| crystal | symmetry | case | method | remark | result |
|---|---|---|---|---|---|
| BaSrPdAg | F-43m | neutral Ba vacancy, 32-atom cell, from the pure elements | DFT-PBEsol | - | formation energy 2.0 eV |
| Mn2FePtNi4 | Cmmm | - | DFT-PBEsol | doubtful: it relaxed to a cell whose proportions differ from the given one's by over 8% | density of states N(E) averaged over approximately EF ± 0.4 eV 1.147 states/eV per atom; degree of spin polarisation around EF 13.63 %; polycrystalline shear modulus in the Voigt-Reuss-Hill approximation 87.84 GPa; polycrystalline Young's modulus (Hill) 226.2 GPa; highest Γ-point phonon frequency of the simulation cell 299.1 cm^-1; maximum local spin moment 2.845 μB |